Simulation summary

## BaCa8As2P4 (P1)
PBEsol results
average distance from P to its 7 nearest neighbors: 3.008 angstrom